Computed values

* Cu3FeHfO12SmTi2 in P-1, temperature: 300: Boltzmann equation in PET-OMat, on a structure that the potential relaxed and DFT didn't ratio of coherences' conductivity κ_C to total lattice thermal conductivity at 300 K (Boltzmann equation, machine-learned force field) 34.37 %, relative contribution of four-phonon processes to the scattering of heat-carrying modes at 300 K, from the Boltzmann transport equation with a machine-learned potential 13.4 %, Λ at κ_cum/κ_L = 0.5 (MLP-based phonon BTE, 300 K) 3.2 nm, κ_L along a at 300 K (MLIP, BTE) 2.37 W/m·K, lattice thermal conductivity along the b axis at 300 K from the Boltzmann transport equation with a machine-learning potential 2.30 W/m·K, lattice thermal conductivity κ_L in the c direction at 300 K from the phonon BTE with a machine learning interatomic potential 2.29 W/m·K